Calculations on hexagonal NbPdGa (P6₃/mmc) with DFT-PBEsol yield a resistivity at 300 K of 30.7 μΩ cm.